Calculated properties

Within HSE06 on r2SCAN geometries, a Ga atom (bonded to 4 O; 3.05 Å from the defect) at an O vacancy holding two H (charge 0; as two H on metals; the missing O was bonded to 1 In, 1 Ga and 1 Zn; nearest metals Ga at 2.2 Å, Zn at 2.2 Å, In at 2.3 Å, Zn at 3.3 Å and Zn at 3.5 Å) in amorphous phase of In-Ga-Zn-O with 1:3:6 cation stoichiometry (remark: such values missed their lab check; a learned potential made the glass) is found to have a quadrupole coupling C_Q of ⁷¹Ga of 11.2 MHz.
Within HSE06 on r2SCAN geometries, a Ga atom (bonded to 5 O; to 4 O without the defect; 3.85 Å from the defect) at an O vacancy (charge +2; the missing O was bonded to 2 In and 2 Zn; nearest metals Zn at 1.6 Å, Zn at 1.9 Å, In at 2.5 Å, In at 2.6 Å and Ga at 3.0 Å) in amorphous InGaZnO4 (cooled at 270 K/ps) (remark: such values missed their lab check; a learned potential made the glass; includes a lasting rearrangement of the glass) is found to have a quadrupole coupling C_Q of ⁷¹Ga of -27.3 MHz.
Within HSE06 on r2SCAN geometries, a Ga atom (bonded to 4 O at 1.83 to 1.91 Å) (the lower in coupling of 2 such) in amorphous ternary oxide containing gallium and zinc in a mole ratio of 2 to 1 (defect-free, quenched sample 2) (remark: such values missed their lab check; a learned potential made the glass) is found to have a quadrupole coupling C_Q of ⁷¹Ga of -22.0 MHz.
Within DFT-r2SCAN, a Ga atom (bonded to 6 O; 3.86 Å from the defect) at interstitial H (charge -1; as H on metal; nearest metals Zn at 1.6 Å, In at 1.9 Å, Ga at 2.8 Å, In at 2.9 Å and In at 2.9 Å) in amorphous phase of In-Ga-Zn-O with 1:2:1 cation stoichiometry (remark: such values missed their lab check; a learned potential made the glass; usually not the lowest form at this charge) is found to have a quadrupole coupling C_Q of ⁷¹Ga of 13.5 MHz and a field-gradient asymmetry η of 0.61.
A Ga atom (bonded to 6 O; to 5 O without the defect; 3.92 Å from the defect) at interstitial H (charge -1; as a hydroxyl; nearest metals Ga at 2.5 Å, In at 2.6 Å, Ga at 2.7 Å, In at 2.7 Å and In at 3.5 Å) in amorphous ternary oxide containing indium and gallium in a mole ratio of 1 to 2 was studied in LAK on r2SCAN geometries (remark: such values missed their lab check; a learned potential made the glass; metals trap two of the electrons, and in HSE06 such forms are almost never as stable as charge +1; includes a lasting rearrangement of the glass), where its quadrupole coupling C_Q of ⁷¹Ga equals 16.6 MHz.
A Ga atom (bonded to 5 O; 2.67 Å from the defect) at interstitial H (charge +1; as a hydroxyl; nearest metals In at 2.4 Å, Ga at 2.7 Å, In at 2.7 Å, In at 2.8 Å and In at 2.9 Å) in amorphous ternary oxide containing indium and gallium in a mole ratio of 3 to 1 was studied in DFT-r2SCAN (remark: such values missed their lab check; a learned potential made the glass; the sign means little, as η is near 1), where its quadrupole coupling C_Q of ⁷¹Ga equals -7.9 MHz and its field-gradient asymmetry η equals 0.92.
A Ga atom (bonded to 4 O; 3.81 Å from the defect) at an O vacancy (charge 0; the missing O was bonded to 4 Ga; nearest metals Ga at 1.3 Å, Ga at 1.6 Å, Ga at 2.3 Å, Ga at 2.3 Å and Ga at 3.4 Å) in amorphous ternary oxide containing indium and gallium in a mole ratio of 1 to 5 was studied in LAK on r2SCAN geometries (remark: such values missed their lab check; a learned potential made the glass), where its quadrupole coupling C_Q of ⁷¹Ga equals 22.5 MHz.
Within HSE06 on r2SCAN geometries, a Ga atom (neighbours O at 1.85, 1.89, 1.91 and 2.03 Å; H at 1.67 Å; nearest metal Ga at 2.79 Å; 1.67 Å from the defect) at an O vacancy holding one H (charge -1; as H on metal; the missing O was bonded to 2 In and 2 Ga; nearest metals Ga at 2.0 Å, In at 2.1 Å, In at 2.2 Å, Ga at 2.2 Å and In at 3.5 Å) in amorphous phase of In-Ga-Zn-O with 3:2:1 cation stoichiometry (remark: such values missed their lab check; a learned potential made the glass; metals trap two of the electrons, and in HSE06 such forms are almost never as stable as charge +1) is found to have a quadrupole coupling C_Q of ⁷¹Ga of 11.0 MHz and a field-gradient asymmetry η of 0.69.
A Ga atom (bonded to 5 O; 3.89 Å from the defect) at interstitial H (charge -1; as a hydroxyl; nearest metals Ga at 2.4 Å, Ga at 2.4 Å, Ga at 2.8 Å, Ga at 3.0 Å and Ga at 3.3 Å) in amorphous Ga2O3 was studied in DFT-r2SCAN (remark: such values missed their lab check; a learned potential made the glass; metals trap two of the electrons, and in HSE06 such forms are almost never as stable as charge +1; includes a lasting rearrangement of the glass), where its quadrupole coupling C_Q of ⁷¹Ga equals -7.0 MHz and its field-gradient asymmetry η equals 0.76.
Within LAK on r2SCAN geometries, a Ga atom (bonded to 4 O at 1.81 to 1.91 Å) in amorphous phase of In-Ga-Zn-O with 3:1:1 cation stoichiometry (defect-free, quenched sample 3) (remark: such values missed their lab check; a learned potential made the glass) is found to have a quadrupole coupling C_Q of ⁷¹Ga of 16.6 MHz.
Within HSE06 on r2SCAN geometries, a Ga atom (with a share of the trapped electrons; neighbours O at 1.88, 1.95 and 1.98 Å; nearest metal In at 2.60 Å; 2.37 Å from the defect) at interstitial H (charge -1; as a hydroxyl; nearest metals Ga at 2.4 Å, In at 2.7 Å, In at 2.8 Å, In at 2.8 Å and In at 3.2 Å) in amorphous ternary oxide containing indium and gallium in a mole ratio of 2 to 1 (remark: such values missed their lab check; a learned potential made the glass; it may ionize in a larger cell; metals trap two of the electrons, and in HSE06 such forms are almost never as stable as charge +1) is found to have a quadrupole coupling C_Q of ⁷¹Ga of -20.9 MHz and a field-gradient asymmetry η of 0.44.
Within DFT-r2SCAN, a Ga atom (bonded to 4 O; 2.50 Å from the defect) at interstitial H (charge -1; as a hydroxyl; nearest metals Ga at 2.4 Å, Ga at 2.5 Å, Ga at 2.5 Å, Ga at 2.7 Å and In at 3.3 Å) in amorphous phase of In-Ga-Zn-O with 1:3:2 cation stoichiometry (remark: such values missed their lab check; a learned potential made the glass; it may ionize in a larger cell; metals trap two of the electrons, and in HSE06 such forms are almost never as stable as charge +1) is found to have a quadrupole coupling C_Q of ⁷¹Ga of 15.1 MHz and a field-gradient asymmetry η of 0.81.
Within HSE06 on r2SCAN geometries, a Ga atom (bonded to 5 O; 2.77 Å from the defect) at interstitial H (charge -1; as a hydroxyl; nearest metals Ga at 2.5 Å, In at 2.6 Å, In at 2.7 Å, Ga at 2.8 Å and In at 3.1 Å) in amorphous phase of In-Ga-Zn-O with 4:1:1 cation stoichiometry (remark: such values missed their lab check; a learned potential made the glass; metals trap two of the electrons, and in HSE06 such forms are almost never as stable as charge +1; includes a lasting rearrangement of the glass) is found to have a quadrupole coupling C_Q of ⁷¹Ga of 27.6 MHz.
A Ga atom (bonded to 4 O; 3.70 Å from the defect) at an O vacancy holding one H (charge +1; as H on metal; the missing O was bonded to 3 In and 1 Zn; nearest metals Zn at 1.8 Å, In at 2.1 Å, In at 2.5 Å, In at 2.6 Å and Zn at 3.6 Å) in amorphous In-Ga-Zn oxide (In:Ga:Zn = 3:1:2) was studied in HSE06 on r2SCAN geometries (remark: such values missed their lab check; a learned potential made the glass), where its quadrupole coupling C_Q of ⁷¹Ga equals 12.7 MHz.
A Ga atom (bonded to 5 O at 1.88 to 2.09 Å) in amorphous phase of In-Ga-Zn-O with 2:2:1 cation stoichiometry (defect-free, quenched sample 1) was studied in HSE06 on r2SCAN geometries (remark: such values missed their lab check; a learned potential made the glass), where its quadrupole coupling C_Q of ⁷¹Ga equals -6.8 MHz.
A Ga atom (bonded to 4 O; 3.52 Å from the defect) at an O vacancy holding two H (charge +2; as one H on metal and a hydroxyl; the missing O was bonded to 1 In and 3 Zn; nearest metals Zn at 1.9 Å, Zn at 2.0 Å, Zn at 2.4 Å, In at 2.6 Å and Ga at 3.1 Å) in amorphous phase of In-Ga-Zn-O with 1:1:4 cation stoichiometry was studied in DFT-r2SCAN (remark: such values missed their lab check; a learned potential made the glass), where its quadrupole coupling C_Q of ⁷¹Ga equals 15.6 MHz and its field-gradient asymmetry η equals 0.46.
A Ga atom (bonded to 4 O; 3.70 Å from the defect) at interstitial H (charge -1; as H on metal; nearest metals Ga at 1.9 Å, In at 2.0 Å, Zn at 2.5 Å, In at 3.0 Å and In at 3.1 Å) in amorphous In-Ga-Zn oxide (In:Ga:Zn = 2:1:1) was studied in LAK on r2SCAN geometries (remark: such values missed their lab check; a learned potential made the glass; usually not the lowest form at this charge), where its quadrupole coupling C_Q of ⁷¹Ga equals 15.6 MHz.
A Ga atom (bonded to 4 O at 1.84 to 1.89 Å) in amorphous ternary oxide containing gallium and zinc in a mole ratio of 1 to 2 (defect-free, quenched sample 1) was studied in DFT-r2SCAN (remark: such values missed their lab check; a learned potential made the glass), where its quadrupole coupling C_Q of ⁷¹Ga equals -21.9 MHz and its field-gradient asymmetry η equals 0.87.